Computed values

CuTa2W5 (Pm, no. 6) by HSE03 → density of states within about 0.2 eV of the Fermi level 0.466 states/eV per atom
dhcp Pd (P63/mmc) by PBEsol → density of states within about 0.2 eV of the Fermi level 2.155 states/eV per atom, mean Fermi velocity 2.387 10⁵ m/s, shear modulus (Hill average) 48.80 GPa, Young's modulus (Hill average) 135.7 GPa, elastic constant C11 279.2 GPa, elastic constant C12 190.2 GPa [experiment: Pd (Fm-3m): shear modulus = 43 GPa (polycrystal, coarse-grained, fully dense); Pd (fcc, Fm-3m): Young's modulus = 123 GPa]
LaIrSbO6 (P312), -3% biaxial strain in the (0001) plane by PBEsol+SOC → density of states within about 0.2 eV of the Fermi level 0.428 states/eV per atom, largest spin moment on one atom 0.225 μB, largest orbital moment on one atom, in size 0.289 μB
SnGe2S4Te2 (Cm), on the lattice of Ti2SnS4Te2 by HSE06 → density of states within about 0.2 eV of the Fermi level 0.171 states/eV per atom
HfZrI4Cl2 (C2), +2% biaxial strain in the (001) plane, other dimensions held by rev-vdW-DF2 (remark: doubtful) → density of states within about 0.2 eV of the Fermi level 0.525 states/eV per atom
Nb3S2Te4 (P3m1, no. 156), pressurized to 4.5 GPa by MS2 → density of states within about 0.2 eV of the Fermi level 0.992 states/eV per atom
Pd3Co (P6_3/mmc, no. 194), ε_biax = -0.75% in the (0001) plane by PBEsol → density of states within about 0.2 eV of the Fermi level 1.377 states/eV per atom, spin polarisation near the Fermi level -71.53 %, largest spin moment on one atom 2.067 μB, magnetocrystalline anisotropy (positive for an easy axis) 0.072 meV/atom, magnetocrystalline anisotropy per volume (positive for an easy axis) 0.849 MJ/m³, orbital moment of the most magnetic element 0.117 μB [experiment: Co0.25Pd0.75 (alloy, Fm-3m): magnetic anisotropy constant = 0.07 MJ/m³ (perpendicular film anisotropy Ku = MsHk/2, 50 nm sputtered film on MgO seed, nominal composition, approximate); unstrained Pd3Co (phase not stated): ordered moment = 2 μB (for Co, neutron diffraction)]
VPt2Te6 (P-3m1) by TM → density of states within about 0.2 eV of the Fermi level 0.498 states/eV per atom, spin polarisation near the Fermi level 62.91 %, largest spin moment on one atom 1.850 μB
CaRuC (P4/nmm, no. 129), pressurized to 4.5 GPa by LDA → density of states within about 0.2 eV of the Fermi level 0.490 states/eV per atom
PtPd2Zn6 (C2/m), -2.25% biaxial strain in the (001) plane by BEEF-vdW → density of states within about 0.2 eV of the Fermi level 0.263 states/eV per atom
CoNi2Si4 (R-3m, no. 166) by r²SCAN → density of states within about 0.2 eV of the Fermi level 0.372 states/eV per atom, shear modulus (Hill average) 69.36 GPa, Young's modulus (Hill average) 183.9 GPa, elastic constant C11 248.9 GPa, elastic constant C12 178.4 GPa, elastic constant C13 97.79 GPa
SrNi2P2 (I4/mmm, no. 139), ε_biax = +1.2% in the (110) plane by rMS-RPBEl → density of states within about 0.2 eV of the Fermi level 0.611 states/eV per atom, energy relative to the unstrained cell 1.123 meV/atom, mean in-plane stress, positive in tension 1.127 GPa